Calculated properties

When orthorhombic ordered Sn0.5625Si0.4375 (space group No. 35) (+1.6% equibiaxial strain in (001), other strain components zero) is calculated with DFT (LDA), the DOS within ~0.4 eV of E_F is 0.092 states/eV per atom.